When lead on a silicon site at a coherent twin boundary (CTB) on (111) in cubic Si (silicon) [#227] (charge state 0) is calculated with HSE06 on r2SCAN geometries (VASP) (remark: not checked against measurements), the E_seg at the site nearest the fault plane, negative for binding is -0.070 eV.

We ran scalar-relativistic MP2 on an isolated neutral Co–Pb atom pair (lowest potential curve found, separated-atom asymptote set to zero) (remark: not checked against measurements; lacks spin-orbit coupling, which matters here; less sure, as one determinant describes the pair poorly) and found that its interatomic potential at 1.3 Å is 50.11 eV, its interatomic potential at 2 Å is 0.637 eV and its interatomic potential at 2.2 Å is -0.917 eV.

We ran rev-vdW-DF2//r2SCAN+rVV10 on the reaction O-[C6H11]* + HfCp(NMe2)3 → O-Hf(C5H5)(NMe2)2* + [C6H11]NMe2 (HfCp(NMe2)3 = (cyclopentadienyl)tris(dimethylamido)hafnium) at a full inhibitor layer of 3-hexyne (bound by hexyne + H* → C6H11*; 2.5 per nm²) on OH-terminated amorphous HfO2 (6.7 OH nm⁻²) (1.19 nm² periodic slab model) (remark: not checked against measurements; a higher saddle may lie on the way; an unconfirmed saddle; one patch of a glass that a learned potential made) and found that its transition-state energy referenced to the reactants at infinite separation is 1.79 eV and its activation barrier from the adsorbed state is 2.48 eV.

When Sc/V co-substituted rutile TiO2 (1 Sc and 1 V per 8 f.u., each replacing one Ti) (minimum-energy configuration among those examined, no residual stress, sp. gr. P1, rutile parent-cell axes (a ≤ b)) is calculated with GGA-PBEsol (remark: not checked against measurements; undoped rutile TiO2 comes out much too soft; includes local shifts around the defects), the mean Ti polar displacement along the a axis is 0.007 angstrom, the mean polar off-centring of titanium along the b axis is 0.035 angstrom and the average Ti polar off-centering along c is 0.015 angstrom.

When the Pt adatom on Al/Pt-terminated fluorite PtAl2(110) (ideal cut) is calculated with RPBE + transition-state theory with r2SCAN vibrations (remark: the same calculation in r2SCAN missed its lab check on pure metals' adatoms; this ideal face wouldn't be stable in equilibrium), the log10 D_defect (cm²/s) at 300 °C, ∥ [-110] is -16.9.

When gaseous ZrBr3 (name: zirconium tribromide) is calculated with ωB97M-V//ωB97X-D3(BJ), the IP_vert is 7.93 eV.

When an isolated neutral Fe–Rb atom pair (lowest state identified, atoms colliding head-on, vs. initial relative kinetic energy) is calculated with scalar-relativistic LDA (remark: not checked against measurements), the minimum interatomic separation R_min in a collision at 1000 eV is 0.576 angstrom and the minimum interatomic separation R_min in a collision at 3000 eV is 0.3993 angstrom.

We ran a collision-limit estimate on PBE0-D3(BJ) on the gas-phase reaction TiF(OMe)3 → Ti(OMe)3 + F (remark: not checked against measurements) and found that its upper limit of log10 k∞ (k∞ in s⁻¹) at 200 °C is -41.9, its upper limit of log10 k∞ (k∞ in s⁻¹) at 300 °C is -31.2 and its upper limit of log10 k∞ (k∞ in s⁻¹) at 400 °C is -23.7.

When an O vacancy near the interface of amorphous HfO2 on amorphous InGaZnO4 (2.4 Å into the amorphous InGaZnO4 from interface 1, total charge +1, reaction: H in the O vacancy → the vacancy + H on a nearby anion) is calculated with r2SCAN meta-GGA (remark: one path at one site in one model; not checked against measurements), the forward reaction barrier is 1.15 eV.

We ran rev-vdW-DF2 on the reaction Ir(cod)* → Ir(cyclo[CH2CH2CHCHCH2CHCHCH])* + H* on Al/Ir-terminated IrAl(110) (cod: 1,5-cyclooctadiene) (remark: this method missed its lab check) and found that its ETS − EIS, with the adsorbed reactant as initial state is 1.08 eV.

When SiCl2I adsorbed on Si-terminated TaSi2(10-12) is calculated with RPBE//rev-vdW-DF2 (remark: the same calculation in rev-vdW-DF2 missed its lab check), the energy of formation from HCl(g), SiH4(g), HI(g) and H2(g) is -2.20 eV.

We ran GGA-PBEsol on an Ir adatom on Rh(110) (remark: the same calculation in r2SCAN+rVV10 missed its lab check on metal adatoms; functionals disagree on its spin) and found that its adsorption energy relative to the free atom (negative = bound) is -7.211 eV.

We ran HSE06 on r2SCAN geometries on a Zn atom (bonded to 4 O; 2.90 Å from the defect) at an O vacancy holding one H (charge +1; as H on metal; the missing O was bonded to 2 In, 1 Ga and 1 Zn; nearest metals In at 2.0 Å, In at 2.2 Å, Ga at 2.3 Å, Zn at 2.9 Å and Ga at 3.3 Å) in a-In–Ga–Zn–O with cation ratio In:Ga:Zn = 3:1:2 (remark: such values missed their lab check; a learned potential made the glass) and found that its ⁶⁷Zn NMR quadrupolar coupling parameter C_Q is -32.0 MHz.

We ran r2SCAN meta-GGA on an O atom (bonded to 1 In and 2 Ga; 2.93 Å from the defect) at interstitial H (charge -1; as a hydroxyl; nearest metals Zn at 2.6 Å, Zn at 2.7 Å, In at 2.7 Å, Ga at 3.1 Å and Ga at 3.3 Å) in amorphous InGaZnO4 (remark: not checked against measurements; a learned potential made the glass; metals trap two of the electrons, and in HSE06 such forms are almost never as stable as charge +1; includes a lasting rearrangement of the glass; without the cell's charged background, about 0.2 eV higher per unit of positive charge; with the core hole its sign may differ) and found that its initial-state chemical shift of the O 1s binding energy from its mean in the defect-free film is -0.26 eV and its O 1s binding energy shift in the initial-state approximation, relative to the same atom without the defect is -0.43 eV.

When a pair made of a hydrogen interstitial defect and a silicon atom occupying an aluminum lattice site in alpha-alumina (charge -1, spin 1/2, about C3 symmetry, nucleus: Si with 1 H at 1.41 Å and 3 O at 1.80 Å, part of the defect and with the most spin) is calculated with PBEsol on HSE06 geometries, the ∫(ρ↑ − ρ↓) dV over the atom's Voronoi cell is 0.516 electrons.

We ran ωB97M-V//ωB97X-D3(BJ) on gaseous Ge(SiH3)3 (name: tris(silyl)germanium) and found that its Ge 4p character of the vertically ionized orbital is 78 %, its H 1s character of the vertically ionized orbital is 12 % and its RMS radius of the orbital vacated by vertical ionization is 1.9 angstrom.

We ran transition-state theory on r2SCAN+rVV10 on the reaction Ge-O + H2O → Ge-OH + H-O of one molecule with one Ge-O bond in a-GeO2 (one site selected for a low-lying transition state and product, d(Ge–O) = 1.77 Å, ∠Ge–O–Ge = 114°, attacked Ge with 4 O neighbors, leaving O with 2 Ge) (remark: not checked against measurements; a learned potential made the glass; may be several orders of magnitude too high; no tunnelling or back reaction) and found that its log10(k/s⁻¹) at 25 °C, with the molecule already next to the bond is 5.8 and its log10 of the number of reactions per bond per second at 25 °C when equilibrated with the gas at 1 bar is 5.8.

We ran transition-state theory on r2SCAN+rVV10 on the reaction MoO2Br2 → MoO2Br* + Br* on pristine TiN(100) (1.16 nm² supercell, gas pressure 10 Pa) (remark: this method missed its lab check on sticking probabilities; the product can fall back, so it assumes a further step that takes 1 s) and found that its log10 of the site-normalized net reaction rate in s⁻¹ at 150 °C, with competing channels neglected is -5.9, its log10 of the site-normalized net reaction rate in s⁻¹ at 250 °C, with competing channels neglected is -4.6, its log10 of the site-normalized net reaction rate in s⁻¹ at 350 °C, with competing channels neglected is -3.8 and its log10 of the site-normalized net reaction rate in s⁻¹ at 450 °C, with competing channels neglected is -3.2.

When an iron interstitial defect in quartz (silica) [#154] (charge +2, spin 2, about C1 symmetry, nucleus: O with 2 Si at 1.66 to 1.67 Å and 1 Fe at 2.25 Å, 2.25 Å from the atom with the most spin) is calculated with HSE06 hybrid DFT (remark: the sign means little, as η is near 1), the oxygen-17 quadrupole coupling constant (QCC) is -4.63 MHz and the asymmetry parameter η is 0.94.

When the dissociation of AlH3(PH3) into AlH2(PH3) and H in the gas phase is calculated with PBE0-D3(BJ)//ωB97X-D3(BJ) (remark: not checked against measurements), the dissociation energy at 0 K is 3.35 eV.

We ran HSE06 (relaxed in HSE06) on an O vacancy filled by one H in amorphous In-Ga-Zn oxide, In:Ga:Zn atomic ratio 10:1:1 (remark: a learned potential made the glass; not checked against measurements; the RPA puts such levels lower in energy; leaves out sites that trap nothing; some of its traps are shallow in r2SCAN, and may ionise in a larger cell) and found that its standard deviation of the (+1/-1) charge transition level over sites is 0.35 eV and its site-to-site standard deviation of the +1/-1 thermodynamic transition level, allowing any energy-lowering hop in each charge state is 0.32 eV.

We ran GGA-PBEsol on the (221) surface of Al3Sc (L12 structure, unreconstructed, vicinal to (111), second lowest-energy edge termination in PBEsol at midway chemical potentials, whose least coordinated atom is Al with 7 neighbours, with 0.33 fewer Sc atoms per period than the crystal and its terraces would have) (remark: not checked against measurements) and found that its γ_surf (chemical potentials midway between the pure elements' limits) is 1.57 J/m2.

We ran r2SCAN+rVV10 on an O dangling bond (backed by three Hf) near the interface of amorphous HfO2 on monolayer WS2 (1.4 Å into the amorphous HfO2 from interface 2, total charge 0, reaction: O-H + H′2 → O-H′ + HH′) (remark: one path at one site in one model; more than one step, with one saddle converged; not checked against measurements) and found that its forward reaction barrier is 1.00 eV and its back-reaction barrier, Eb,rev is 1.00 eV.

When the reaction MoCp(NO)* → Mo(Cp)* + NO* on Mo(110) is calculated with r2SCAN+rVV10//rev-vdW-DF2 (remark: this method puts whole depositions too far uphill), the reaction energy relative to isolated adsorbed species, without coadsorbate interactions is 0.19 eV.